Calculated properties

According to DFT-HSE06, Zn substituting for Cu (site 2 of 5) in SrZrCu10 [Pmmm] (1 in 20) has a density of states within about 0.4 eV of the Fermi level of 0.406 states/eV per atom.
At the BEEF-vdW level, the (100) facet of AuIn$_8$ [I4/mmm, #139] (19.6 Å film) shows a density of states within about 0.2 eV of the Fermi level of 0.400 states/eV per atom.
According to DFT-PBEsol, Fe substituting for Ta (3-fold site) in Ta4AlC3 [P63/mmc] (4.17% Fe) has a density of states within about 0.4 eV of the Fermi level of 0.295 states/eV per atom.
At the SevenNet-0 (machine-learned potential) level, Ag$_2$GeTe$_3$ [Cmc2$_1$, #36] shows an elastic Debye temperature of 114.8 K.
At the DFT-PBEsol level, a (010) film of ReFeP (about 8 Å thick) shows a work function of 5.0 eV.
According to r2SCAN+rVV10, ordered Hf$_{0.5}$Zr$_{0.5}$NbSe$_3$Te [Pm, #6] has a bulk modulus of 37 GPa.
At the vdW-DF-C09 level, a vanadium atom occupying a Hf lattice site (next to 2 S and 4 Se) in a sheet of ordered Hf$_{0.4}$Zr$_{0.6}$S$_{1.4}$Se$_{0.6}$ (1 in 4) shows an electron affinity of 5.8 eV.
At the GAM level, a neutral V$_{\mathrm{Sb}}$ center in BaNi$_2$SnSb [P4/nmm, #129] (30-atom cell) shows a density of states within about 0.4 eV of the Fermi level of 0.618 states/eV per atom.
According to DFT-r2SCAN, the (001) facet of W$_2$Cr [Cmcm, #63] (10.9 Å film) has a density of states within about 0.2 eV of the Fermi level of 0.705 states/eV per atom.
At the r2SCAN+SOC level, RuSn [Pm-3m, #221] shows a calculated band gap of 0.0 eV.
According to DFT-HSE06, a neutral C interstitial in Ca2Mg5As3N2 [I4/mmm] (24-atom cell, from the pure elements) (remark: doubtful: it includes the strain energy of another functional's geometry) has a formation energy of 2.0 eV.
At the DFT-PBEsol level, SrMgAu [Pnma, #62] shows a formation energy of -0.6 eV/atom.